Simulation summary

When dissolved Si in Ni2Al3 in P-3m1 (rich limits set by the pure elements or spontaneous vacancies, ignoring other compounds) is calculated with optB86b-vdW on r²SCAN geometries (remark: the same calculation in r2SCAN missed its lab check; this route is in doubt), the equilibrium activation energy for diffusion by the Ni vacancy mechanism, relative to its most stable site (Ni-rich limit) is 7.12 eV and the activation energy for Ni-vacancy-mediated diffusion at equilibrium under Al-rich conditions, referenced to the most stable site is 3.00 eV.
We ran optB86b-vdW on r²SCAN geometries on Li solute in dinickel silicide (Ni$_2$Si) in Pnma (chemical-potential range limited by precipitation of the pure elements or by vacancies forming spontaneously, without other compounds as competing phases) (remark: the same calculation in r2SCAN missed its lab check) and found that its equilibrium activation energy for diffusion by the Ni vacancy mechanism, relative to its most stable site (Ni-rich limit) is 3.48 eV and its activation energy for Ni-vacancy-mediated diffusion at equilibrium under Si-rich conditions, referenced to the most stable site is 1.56 eV.